compound  symmetry  theory  remark  energy of mixing from Ga3AlAs3Sb and Ga3AlP3Sb in the R3m structure [meV/atom]
monoclinic Ga$_6$Al$_2$AsP$_5$Sb$_2$  Pm, no. 6  PBE  -  0.859
monoclinic Ga$_3$AlAs$_2$PSb  Pm, no. 6  B3LYP  doubtful: it includes the strain energy of another functional's geometry  0.980
monoclinic Ga$_3$AlAsP$_2$Sb  Cm, no. 8  PBE  -  1.455